Simulation summary

α-gallium(III) nitride, Ru interstitial defect (Ru_i), charge +1, spin 1/2, about Cs symmetry, nucleus: Ga with 4 N at 1.83 to 2.08 Å and 1 Ru at 2.28 Å, 2.28 Å from the atom with the most spin by DD-PBE0 on HSE06 geometries (remark: this charge is never the stable one) -> ⁶⁹Ga quadrupole coupling constant -69.7 MHz, net unpaired spin inside the atomic Voronoi polyhedron -0.003 electrons